| formula | case | method | remark | result |
|---|---|---|---|---|
| subsurface interstitial H under the Si-terminated PtSi(011) surface | axes b < a < c, the most weakly bound atom of an adsorbed layer of 10.1 H atoms/nm² (8 per cell), with the others left on the surface, most stable site 2.37 to 4.73 Å deep | rev-vdW-DF2 | - | lowest of the three H normal-mode frequencies in a rigid host 381 cm-1; second lowest of the three H normal-mode frequencies in a rigid host 628 cm-1; H vib. freq. (fixed host, max. of 3 modes) 1550 cm-1 |
| atomic H on the Si/Ti-terminated C54-TiSi2(131) surface | axes a < b < c, 1.4 H atoms/nm², most stable site | rev-vdW-DF2 | - | lowest of the three H normal-mode frequencies in a rigid host 485 cm-1; second lowest of the three H normal-mode frequencies in a rigid host 1031 cm-1; H vib. freq. (fixed host, max. of 3 modes) 1154 cm-1 |
| saddle-point configuration for an inward H hop at the Ru(10-10) surface | adsorbed hydrogen at 14.4 atoms per nm² (10 per cell), only the most loosely bound atom going subsurface, between its most favorable sites on the surface and at most 2.15 Å below it | rev-vdW-DF2 | the saddle leads to a state with another adatom moved | lower frequency of the two H modes orthogonal to the reaction coordinate in a rigid host 1726 cm-1; wavenumber ν̃ of the higher of two localised H modes across the path in a static lattice 1788 cm-1 |